At the r2SCAN level, HfTi3Sn2 (P-3m1) shows an a-axis length of 4.825 Å, a unit cell dimension c of 11.38 Å, a mass density of 8.096 g/cm³ and a mean nearest-neighbour (NN) spacing of 2.797 Å.
According to LDA, tetragonal SnSb₃ (I4/mmm, no. 139) has a computed bandgap of 0.00 eV.
At the PBEsol level, Hg3AsI3 (Pm) shows a computed direct band gap of 0.192 eV.
At the r2SCAN level, trigonal Sc₂GeTe (P3m1, no. 156) (P3m1 order with 38% unlike pairs) shows a mass density of 5.044 g/cm³, a mean nearest-neighbour (NN) spacing of 2.825 Å, an a-axis length of 4.004 Å and a unit cell dimension c of 27.53 Å.
At the TASK level, cubic ordered Mg₀.₂₅Zn₀.₇₅Se (P4̄3m, no. 215) shows a CBM effective mass of 0.19 m₀.
At the PET-OMat-S+D3(BJ) (machine-learned potential) level, orthorhombic P₂S₃ (Pnma, no. 62) shows an average volume per atom of 19.6 A^3/atom.
According to PBEsol, orthorhombic PtGe₃S₄ (Pmmm, no. 47) has a near-Fermi-level density of states (DOS, window half-width ≈ 0.2 eV) of 0.346 states/eV per atom.
According to r2SCAN, wurtzite InN (P63mc) (+2.25% biaxial strain in the (0001) plane, other dimensions held) has a softest optical mode frequency at q = 0 (negative if unstable) of 90.39 cm^-1.